Simulation summary

ZrSO (Pnma, No. 62) / r2SCAN+D3(BJ) / energy of formation -2.8 eV/atom
SnW2Se8 (P-3m1, No. 164) / r2SCAN+D3(BJ) / density 5.751 g/cm³ / mean distance to the nearest neighbour 2.362 Å / lattice constant a 7.922 Å / lattice constant c 5.940 Å / mean distance from the Se site to its first shell of neighbours 2.576 Å
Rb4NaInLi2Te4 (I-42m, No. 121) / DFT (PBEsol) / bulk modulus 18 GPa
LaCuCdAs2 (P3m1) / DFT (PBEsol) (remark: doubtful: the gap is so narrow that the bands may be inverted) / mean electron mass 0.27 m_e
Ga2Al3P5 (R3m) / DFT (PBEsol) / calculated smallest direct gap 1.913 eV
C12H4F4Cl2O2 (P-1, No. 2), at 3 GPa / HSE06+D3(BJ) / calculated smallest direct gap 2.238 eV
La2OsCuSi4 (Amm2, No. 38) / SevenNet-0 (machine-learned potential) (remark: without LO-TO splitting) / top optical phonon 309 cm-1
K2Sn2O5 (C2/m, No. 12) / DFT (r2SCAN) / calculated band gap 1.9 eV
tellurium dioxide (TeO2) (Ima2, No. 46), +1.5% shear strain between [001] and [100] / DFT (r2SCAN) / mean electron mass 0.54 m_e
Ba2BiI (P4/mmm, No. 123) / DFT (r2SCAN) / energy of formation -1.6 eV/atom
Hg3PI3 (Pm, No. 6) / WC (remark: doubtful: it includes the strain energy of another functional's geometry) / energy of formation -0.3 eV/atom
NaInGa4Se8 (P-42m) / DFT (PBEsol) / shear modulus (Hill average) 7.92 GPa / Young's modulus (Hill average) 21.70 GPa / elastic constant C11 50.23 GPa / elastic constant C12 39.56 GPa / elastic constant C13 15.38 GPa